Simulation summary

Calculations on a surface In atom (bonded to 5 O, and to F of the adsorbate; 1.2 Å below the adsorbate-free surface's top heavy atom; one of 2 alike) beside reacted WF6 (split into F5W (on In and O) and F (on In)) on bare bixbyite In2O3(111) (coverage 0.56 per nm²) with PBEsol ΔSCF on r2SCAN+rVV10 geometries (remark: its lab check passed, but had no case like this; other products may be lower) yield a ΔBE(In 3d5/2) vs. the substrate peak of 0.22 eV.

With PBEsol ΔSCF on r2SCAN+rVV10 geometries, we obtain for a surface In atom (bonded to 3 P, and to N of the adsorbate; 0.4 Å below the adsorbate-free surface's top heavy atom) beside intact adsorbed pyridine on bare InP(110) (coverage 0.68 per nm²) (remark: its lab check passed, but had no case like this) a ΔBE(In 3d5/2) vs. the substrate peak of 0.02 eV.